DFT results

compound	symmetry	system	theory	remark	result
surface decomposition of SiH₂F* to SiHF* + H* on the Si termination of NbSi₂(101̄2)	-	-	rev-vdW-DF2	not checked against measurements; the surface itself rearranges	reaction energy (each species adsorbed separately) -0.44 eV
adsorbed N(CH₃)₂ layer on Sc/Si-terminated ScSi(010) (lattice constants c < a < b)	-	1.16 nm² cell	RPBE//rev-vdW-DF2	not checked against measurements; the surface itself rearranges; a forced packing, past saturation; the program warned about an electronic state	mean formation energy per adsorbate (6.9 per nm², against CH4(g), NH3(g) and H2(g)) 3.12 eV
Zr–O bond cleavage by HF in the zirconium silicate cluster model Zr(OH)₃-OSi(OH)₃ in aqueous solution	-	3 further explicit waters, etchant at 1 mol/L, a path on which the metal first binds the new group	LC-ωPBE-D3(BJ)/SMD//B3LYP-D4	this method missed its lab check; the metal has fewer neighbors than in many solids, so may react far more easily than its film; the metal may hold too few waters; ωB97M-V's barriers on metals are below measured ones; forms with a further bridge, which can be much lower, were left out	Gibbs energy barrier at 25 °C (largest rise from the reactants or any minimum reached first) 53.7 kJ/mol; log10 of the Eyring rate per bond in s⁻¹ (25 °C, 1 mol/L of etchant) 3.4
CFCOH on the (111) surface of copper	-	-	rev-vdW-DF2	this method missed its lab check on binding energies	harmonic free energy of adsorption at 10 Pa (200 °C) -1.30 eV; harmonic free energy of adsorption at 10 Pa (300 °C) -1.02 eV; harmonic free energy of adsorption at 10 Pa (400 °C) -0.74 eV
MoO₂Br adsorbed on the Si-terminated (101̄1) surface of hexagonal MoSi₂	-	-	RPBE//rev-vdW-DF2	the same calculation in rev-vdW-DF2 missed its lab check	adsorption energy (negative if bound) -3.26 eV; formation energy (against Mo(s), HBr(g), H2O(g) and H2(g)) -2.03 eV
W at the symmetric tilt GB in hcp Ru with boundary plane (112̄1) and tilt axis [11̄00]	-	substituting for Ru, 4.77 solute atoms per nm²	r2SCAN + Landauer transport	this method missed its lab check on pure metals' clean boundaries; may not be converged	specific resistance added to the clean boundary's 0.117 fΩ m²; specific resistance 0.513 fΩ m²; mean electron reflection probability 44.7 %; Landauer conductance per area 0.8696 ×10¹⁵ S/m²
amorphous multicomponent oxide with In, Ga and Zn cations in a mole ratio of 1:3:6	-	In atom (neighbours O at 2.03, 2.05, 2.09 and 2.17 Å; nearest metal Zn at 3.01 Å; 3.83 Å from the defect) at an O vacancy (charge +1; the missing O was bonded to 1 In, 1 Ga and 1 Zn; nearest metals In at 2.1 Å, Ga at 2.2 Å, Zn at 2.4 Å, Zn at 3.2 Å and Ga at 3.2 Å)	LAK on r2SCAN geometries	a learned potential made the glass; it may ionize in a larger cell; this form is never the stable one in HSE06	net s spin on the atom (in its PAW sphere) 0.006 electrons; net p spin on the atom (in its PAW sphere) 0.002 electrons; net d spin on the atom (in its PAW sphere) 0.000 electrons
amorphous SiO2 with 4.1 OH per nm²	-	reaction O-[C5H13O2Si]* + Hf(NMe2)4 → O-Hf(NMe2)3* + [C5H13O2Si]NMe2 (Hf(NMe2)4 = tetrakis(dimethylamido)hafnium) at a full inhibitor layer of trimethoxy(propyl)silane (bound by Si(nPr)(OMe)3 + H* → SiC5H13O2* + CH4O; 2.8 per nm²), less one molecule per cell,, 1.45 nm² cell, gas at 10 Pa	transition-state theory on optB88-vdW//r2SCAN+rVV10	not checked against measurements; an unconfirmed saddle; one patch of a glass that a learned potential made; the slab has a lower form; with estimated vibrations	log10 of the net rate per site in s⁻¹, ignoring competing reactions (150 °C) -16.8; log10 of the net rate per site in s⁻¹, ignoring competing reactions (250 °C) -14.5; log10 of the net rate per site in s⁻¹, ignoring competing reactions (350 °C) -12.8
WC	P-6m2	free-standing 1.85 nm thick (0001) film, 13 atomic layers, both faces W-terminated, 300 K, current along [11-20]	PBEsol + non-self-consistent spin-orbit coupling on rescaled r2SCAN geometries	not checked against measurements	ballistic conductance per width (Fermi level shifted by -0.2 eV) 10.1 G₀/nm; ballistic conductance per width (Fermi level shifted by -0.1 eV) 9.71 G₀/nm; ballistic conductance per width (Fermi level shifted by +0.1 eV) 7.89 G₀/nm; ballistic conductance per width (Fermi level shifted by +0.2 eV) 8.12 G₀/nm
InGaZnO₄ with an amorphous structure	-	Ga atom (bonded to 4 O; to 5 O without the defect; 3.88 Å from the defect) at interstitial H (charge -1; as H on metal; nearest metals Zn at 1.7 Å, Zn at 1.8 Å, In at 2.2 Å, Zn at 2.5 Å and In at 3.2 Å)	r2SCAN	such values missed their lab check; a learned potential made the glass; usually not the lowest form at this charge	quadrupole coupling C_Q of ⁷¹Ga -22.9 MHz; field-gradient asymmetry η 0.24
gas-phase reaction SiH2F2 → SiF2 + H2	-	-	ωB97M(2)//PBE0-D3(BJ)	not checked against measurements	reaction enthalpy at 298 K 137.4 kJ/mol
dissociation of adsorbed BCl into adsorbed B and Cl on Mo(321)	-	-	harmonic transition-state theory on rev-vdW-DF2	this method missed its lab check on barriers	log10 of the forward rate constant in s⁻¹ (200 °C) 12.2; log10 of the forward rate constant in s⁻¹ (300 °C) 12.3; log10 of the forward rate constant in s⁻¹ (400 °C) 12.3; log10 of the backward rate constant in s⁻¹ (300 °C, per site at unit coverages) 5.7
Ga₂O₃ with an amorphous structure	-	O atom (bonded to 3 Ga; 3.39 Å from the defect) (the higher in shift of 2 such) at interstitial H (charge -1; as a hydroxyl; nearest metals Ga at 2.0 Å, Ga at 2.5 Å, Ga at 2.5 Å, Ga at 3.1 Å and Ga at 3.7 Å)	r2SCAN	not checked against measurements; a learned potential made the glass; metals trap two of the electrons, and in HSE06 such forms are almost never as stable as charge +1; without the cell's charged background, about 0.2 eV higher per unit of positive charge; with the core hole its sign may differ	initial-state O 1s binding-energy shift (relative to its element's mean in the defect-free film) 0.40 eV; initial-state O 1s binding-energy shift (relative to the same atom without the defect) -0.09 eV
Ge(100)-(2×1), with one OH and one H on each dimer, and every OH on the same side of the row	-	band of the antisymmetric deformation of CH3 bonded to N (12 modes per cell) at the reacting site after the step O-H* + Hf(NMe2)4 → O-Hf(NMe2)3* + HNMe2, 1.3 nm² cell	PBEsol	not checked against measurements; the product may have lower forms	infrared intensity (per cell, field normal to the surface) 24 km/mol
amorphous indium zinc oxide with an atomic In:Zn ratio of 1:2	-	O atom (bonded to 2 In and 1 Zn; 2.57 Å from the defect) at an O vacancy (charge 0; the missing O was bonded to 3 In and 1 Zn; nearest metals In at 1.2 Å, Zn at 2.1 Å, In at 2.3 Å, In at 3.1 Å and In at 3.2 Å)	HSE06 on r2SCAN geometries	such values missed their lab check; a learned potential made the glass; the structure isn't a minimum in HSE06; the sign means little, as η is near 1	quadrupole coupling C_Q of ¹⁷O 4.18 MHz
wurtzite gallium(III) nitride	#186	As–vacancy defect pair (As(N)–Vac(N)), charge +3	r2SCAN	such values missed their lab check, which had only other elements	initial-state Ga 2p binding-energy shift from the perfect crystal (one atom 1.7 Å from the defect's centre) 2.14 eV; initial-state Ga 2p binding-energy shift from the perfect crystal (one atom 2.5 Å from the defect's centre) 1.36 eV; initial-state Ga 2p binding-energy shift from the perfect crystal (mean over 2 atoms 2.8 Å from the defect's centre) 2.03 eV; initial-state Ga 2p binding-energy shift from the perfect crystal (mean over 2 atoms 3.4 Å from the defect's centre) 1.06 eV; initial-state Ga 2p binding-energy shift from the perfect crystal (one atom 3.7 Å from the defect's centre) 1.97 eV
monoclinic hafnium dioxide	-	Ca–Si defect pair (Ca(Hf)–Si(Hf)), charge -2, C1 symmetry, local vibrational mode: the highest of 2, mainly a stretch of O-Si	r2SCAN	the structure may be metastable in r2SCAN	share of the mode's kinetic energy (on an O 1.62 Å from the defect's Si) 0.75; share of the mode's kinetic energy (on the defect's Si) 0.18; share of the mode's kinetic energy (on an O 1.67 Å from the defect's Si) 0.02
gaseous CF3Br	-	name: bromotrifluoromethane	CCSD(T)//ωB97X-D3(BJ)	not checked against measurements	adiabatic electron affinity 0.77 eV; anion vertical detachment energy 2.96 eV
aqueous oxidation of the Si-Si bond of SiH2(OH)-SiH2CH3 (a cluster model of carbon-doped silicon) by peracetic acid	-	3 further explicit waters, etchant at 1 mol/L, multistep oxidation	r2SCAN-D4/SMD//B3LYP-D4	this method missed its lab check	Gibbs energy barrier at 25 °C (largest rise from the reactants or any minimum reached first) 61.1 kJ/mol; log10 of the Eyring rate per bond in s⁻¹ (25 °C, 1 mol/L of etchant) 2.1
Pca2₁ HfO₂:N (6.25% anion-site substitution, 3.12% of O sites vacant for charge compensation)	-	stress-free, Hf32O58N4 cell, lowest unconstrained path found for polarization reversal in 32 formula units	HSE06 on r2SCAN+rVV10 geometries	-	theoretical band gap (at the transition state) 4.96 eV
the gas-phase reaction Ag(hfac)(SMe2) → Ag(hfac) + Me2S	-	hfac: hexafluoroacetylacetonato	a collision-limit estimate on ωB97M(2)//PBE0-D3(BJ)	not checked against measurements	log10 of an upper bound on the high-pressure rate constant in s⁻¹ (200 °C) 5.0; log10 of an upper bound on the high-pressure rate constant in s⁻¹ (300 °C) 7.3; log10 of an upper bound on the high-pressure rate constant in s⁻¹ (400 °C) 9.0
interstitial N in a stack of monoclinic ZrO2(010) between TiN(001) electrodes with 5.5 more O per nm²	-	0.7 Å from the electrode's outer plane at interface 1, 9.2×10¹³ per cm²	HSE06	one site in one model; includes a wider rearrangement of the stack; another form of the defect shifts it differently; only its sign was checked against measurements	shift of the electron barrier (positive if the effective work function rises) 0.15 eV
Ru4Al3B2	P4/mmm	r2SCAN structure	r2SCAN	-	ballistic conductance per area (across the (001) plane) 0.445 ×10¹⁵ S/m²; ballistic conductance per area (across the (100) plane) 0.261 ×10¹⁵ S/m²; ballistic conductance per area (across the (110) plane) 0.269 ×10¹⁵ S/m²; ballistic conductance per area (across the (101) plane) 0.431 ×10¹⁵ S/m²; ballistic conductance per area (across the (111) plane) 0.419 ×10¹⁵ S/m²
wurtzite AlN with B on 16.7% of the cation sites and Gd on 16.7% of the cation sites	-	stress-free, one quasi-random Al32B8Gd8N48 cell	r2SCAN+rVV10	-	mean Born effective charge of Al (perpendicular to c) 2.63 e; mean Born effective charge of Al (along c) 2.75 e; mean Born effective charge of B (perpendicular to c) 2.14 e; mean Born effective charge of B (along c) 2.58 e; mean Born effective charge of Gd (perpendicular to c) 3.41 e; mean Born effective charge of Gd (along c) 3.62 e
NiAl	Pm-3m	free-standing 1.27 nm diameter [111] nanowire, 54 atoms per repeat, as Al27Ni27	RPBE on rescaled r2SCAN geometries	not checked against measurements	excess energy over the bulk crystal (0 K) 0.392 eV/atom; excess energy per nominal surface area (0 K) 1.65 J/m²
P42/nmc tetragonal Hf₀.₅Zr₀.₅O₂, Lu on 6.25% of cation sites, compensating O vacancies on 1.56% of O sites	-	stress-free, one quasi-random Hf15Zr15Lu2O63 cell	r2SCAN+rVV10	-	mean Born effective charge of Lu 3.94 e; mean Born effective charge of Hf 5.28 e; mean Born effective charge of Zr 5.39 e; mean Born effective charge of O -2.67 e
P42/nmc tetragonal HfO₂, Y on 6.25% of cation sites, compensating O vacancies on 1.56% of O sites	-	clamped to the polar phase's (111) plane at +3% biaxial strain, in its own lowest orientation, one quasi-random Hf30Y2O63 cell	r2SCAN+rVV10	the tetragonal cell is distorted, and is tetragonal only on average	density 9.949 g/cm³; effective polar phonon frequency 252 cm-1
single gas-phase pair of neutral Xe and Pt atoms	-	lowest electronic state found, spin-unrestricted	scalar-relativistic Hartree-Fock	unlike r2SCAN's	net number of unpaired spins (0.6 Å apart) 4; net number of unpaired spins (0.7 Å apart) 2; net number of unpaired spins (1 Å apart) 2
H₂O₂(ads) → OOH(ads) + H(ads) on the Ir(111) surface	-	-	optB88-vdW//rev-vdW-DF2	not checked against measurements	reaction energy (each species adsorbed separately) -0.07 eV
unimolecular decomposition of SiF₃(OSiH₃)(g) to SiF₂(OSiH₃)(g) and F(g)	-	-	CCSD(T)//ωB97X-D3(BJ)	not checked against measurements	bond dissociation energy at 0 K 7.11 eV
fcc Cu(111) / 7 atomic planes of Ta-terminated rock-salt TaN(111) / 3 atomic planes of bcc Ta(110) / fcc Cu(111) junction	-	listed from the bottom up, matched at 19:13:14:19 surface cells, strained by up to 3.9%, each crystal's close-packed rows turned from the last one's by 10° then 16° then 7°, the two leads aligned	r2SCAN	an idealized interface	interlayer spacing (between the Ta and the upper Cu) 2.32 Å; shortest Ta-Cu distance (between the Ta and the upper Cu) 2.53 Å
gaseous WH5	-	name: tungsten pentahydride	ωB97M-V//ωB97X-D3(BJ)	-	W 5d share of the orbital emptied by vertical ionization 97 %; root-mean-square radius of the orbital emptied by vertical ionization 1.2 Å